formula & space group & functional & mean atomic volume [Å^3/atom] \\
\hline
SnSiP2 & I-42d & LAK & 23.3 \\